DFT results

formula & symmetry & case & theory & cell volume per atom [Å³ per atom] \\
\hline
TiPt2Al5 & P2/m & - & PBEsol & 15.0 \\
FeCoNi2 & No. 25 & - & EAM (force field) & 11.2 \\
Cd5SeTe4 & I-4 & - & r2SCAN & 33.9 \\
AgSn2InTe4 & No. 74 & Imma ordering, 62% unlike pairs & PET-OMAD-S (machine-learned potential) & 28.4 \\
Zr2SiC & No. 194 & - & r2SCAN & 16.2 \\
Fe4Ti3Si & No. 229 & at a pressure of 10 GPa & r2SCAN & 11.5 \\
CuPt-ordered InAs0.5Sb0.5 & - & - & PBEsol & 31.4 \\
Hf2Zr2C3O & R-3m & at 10 GPa & HSE06 & 12.0 \\
Cr2NbVO8 & P2/m & - & PBEsol & 10.1 \\
MgCr3VS8 & No. 160 & - & PET-OMat-S (machine-learned potential) & 18.8 \\
Mg2GaAl2 & No. 10 & - & PET-MAD-S 1.6 (machine-learned potential) & 18.5 \\
MoPd7 & No. 139 & - & r2SCAN & 14.9 \\